At the r2SCAN with spin–orbit coupling level, LiBaSb (P63/mmc) (remark: The undoped crystal's own electrons and holes change the coefficient by 10 μV/K or more up to 10¹⁸ per cm³ at 900 K, and the second set's often at heavier doping and lower temperature too. Those values hang on the gap, and on giving electrons and holes the same relaxation time. r2SCAN usually makes a gap too narrow. HSE06 gives these bands a gap of 1.04 eV) shows a thermoelectric power of the undoped crystal at 600 K with density-of-states scattering of 456 μV/K and a thermoelectric power of the undoped crystal at 900 K with density-of-states scattering of 309 μV/K.
According to r2SCAN with spin–orbit coupling, HoBi2O4Br (P4/mmm) has a thermoelectric power of the undoped crystal at 900 K with density-of-states scattering of -910 μV/K.
At the r2SCAN with spin–orbit coupling level, CaGa2As2 (R-3m) (remark: The undoped crystal's own electrons and holes change the coefficient by 10 μV/K or more up to 10¹⁹ per cm³ at 600 K and up to 10¹⁹ at 900 K, and the second set's often at heavier doping and lower temperature too. Those values hang on the gap, and on giving electrons and holes the same relaxation time. r2SCAN usually makes a gap too narrow. HSE06 gives these bands a gap of 0.38 eV) shows a thermoelectric power of the undoped crystal at 300 K with density-of-states scattering of 288 μV/K, a thermoelectric power of the undoped crystal at 600 K with density-of-states scattering of 160 μV/K and a thermoelectric power of the undoped crystal at 900 K with density-of-states scattering of 119 μV/K.
According to r2SCAN with spin–orbit coupling, RbY2CuS4 (Cmcm) (remark: The undoped crystal's own electrons and holes change the coefficient by 10 μV/K or more up to 10¹⁸ per cm³ at 900 K, and the second set's often at heavier doping and lower temperature too. Those values hang on the gap, and on giving electrons and holes the same relaxation time. r2SCAN usually makes a gap too narrow. HSE06 gives these bands a gap of 1.98 eV) has a thermoelectric power of the undoped crystal at 600 K with density-of-states scattering of -869 μV/K and a thermoelectric power of the undoped crystal at 900 K with density-of-states scattering of -649 μV/K.